Within PBEsol, Y5GeS4 (#87) is found to have a resistivity at 300 K of a square wire 8 nm wide of 32.3 μΩ cm. Zr2InC MAX phase was studied in PBEsol, where its resistivity at 300 K of a square wire 8 nm wide equals 21.0 μΩ cm.